Computed values

HSE predicts that the point defect La_{Ge} in cristobalite-like GeSe₂ (#122) (μi = μi(pure element) for every species) (remark: a hybrid suits this metal reservoir poorly; not checked against measurements) has a defect formation energy E^f for a mid-gap Fermi level of -2.52 eV, a stable charge state q at midgap EF of -1 e, a defect formation energy ΔHD,q (q = +1, EF = EV) of -2.89 eV, a defect formation energy ΔHD,q (q = 0, EF = EV) of -2.11 eV and a defect formation energy ΔHD,q (q = -1, EF = EV) of -1.28 eV.

transition-state theory on rev-vdW-DF2 gives an isolated Nb adatom on clean Ta-terminated θ-TaN(0001) (remark: the same calculation in r2SCAN+rVV10 missed its lab check on barriers; only a scale, as the barrier is under 3 kT) a Γ_hop per path in the easiest direction at 400 °C of 1.4e+11 s⁻¹.

RPBE//rev-vdW-DF2 gives SiH₃SiH₂ on the mixed nickel/silicon-terminated NiSi (111) surface (remark: the same calculation in rev-vdW-DF2 missed its lab check) an energy of formation from SiH₄(g) and H₂(g) of -0.38 eV.

HSE06 ΔSCF on r2SCAN+rVV10 geometries predicts that a C atom (in C6H18HfN3; bonded to 3 H and N; one of 6 alike) of the adsorbed product of the step O-H* + Hf(NMe2)4 → O-Hf(NMe2)3* + HNMe2 on 4H-SiC(0001), with one OH on each top Si atom (coverage 1.02 per nm²) (remark: not checked against measurements; an idealized termination; the product may have lower forms) has a C 1s binding energy shift relative to C bonded to 3 H and one N in gas-phase TDMAH of -0.98 eV.

r2SCAN + one-dimensional multiphonon theory with HSE06 coupling predicts that the point defect Cr_{Hf} in monoclinic HfO₂ (#14) (overall spin moment 3 μB when the defect charge is -1, 4 μB when it is -2) (remark: one vibration describes it poorly; from an extrapolated curve; other routes probably dominate; such values missed their lab check badly, and real capture can be far faster) has an electron-capture cross section of the -1 charge state at 300 K, direct multiphonon process of 5.9e-20 cm².

r2SCAN+rVV10//rev-vdW-DF2 gives Ti(C₆H₆)₂ on the mixed nitrogen/titanium-terminated TiN (100) surface (remark: the same calculation in rev-vdW-DF2 missed its lab check) an Ead (negative = bound) of -1.15 eV and a formation energy with Ti(s), CH₄(g) and H₂(g) as reference states of 13.16 eV.

r²SCAN gives an In atom (bonded to 5 O; 2.78 Å from the defect) at interstitial H (charge +1; as a hydroxyl; nearest metals Ga at 2.5 Å, In at 2.5 Å, In at 2.6 Å, Ga at 2.7 Å and In at 2.8 Å) in a-In–Ga–Zn–O with cation ratio In:Ga:Zn = 4:2:3 (remark: such values missed their lab check, which had only other elements; a learned potential made the glass) a ¹¹⁵In quadrupolar coupling constant C_Q of 188 MHz and a ηQ of 0.83.

optB88-vdW//r2SCAN+rVV10 gives the reaction [CH3S]* + Ru(tmm)(CO)3 → [CH3S]Ru(tmm)(CO)2* + CO (Ru(tmm)(CO)3 = tricarbonyl(trimethylenemethane)ruthenium) at a full inhibitor layer of methanethiol (bound by MeSH → CH3S* + ½ H2; 6.3 per nm²) on bare Ru(0001) (1.57 nm² cell) (remark: not checked against measurements; the separated products may be too high) a reaction energy between isolated reactants and isolated products of 1.38 eV.